Calculations on Al2PSb (11-20) (#160) (t_film = 10.3 Å) with r2SCAN+D3(BJ) yield a CBM depth below vacuum of 4.4 eV.
With PBE, we obtain for the (11-20) surface of SnZnSeTe (R3m) (4.1 Å film) a CBM depth below vacuum of 3.6 eV.